1. Ca2Mg2CuP3 (P63/mmc), neutral Ca vacancy, 48-atom cell: GGA-PBEsol (remark: doubtful) net spin moment of the cell 0.183 μB, largest spin moment on one atom 0.018 μB
2. orthorhombic magnesium titanium oxide Mg2TiO4 (Pbam, orthorhombic), Nb_{Ti} center, site fraction 1/4: HSE (remark: doubtful) net spin moment of the cell 1 μB
3. weberite-type Ag2ZnAlF7, Hg_{Ag} center (8-fold site), site fraction 1/8: r²SCAN net spin moment of the cell 1 μB, largest spin moment on one atom 0.401 μB
4. orthorhombic FeSi2, Br_{Fe} center (site 1 of 2), 4.17% Br doping: r²SCAN net spin moment of the cell 1 μB, largest spin moment on one atom 0.262 μB